DFT results

- B2 CoAl (Pm-3m), Hg substituting for Al, 1 in 16: LDA (VWN) DOS within ~0.4 eV of EF 0.509 states/eV per atom
- Sc3Pd2Ni (P4/mmm): vdW-DF3-opt1 DOS within ~0.4 eV of EF 0.712 states/eV per atom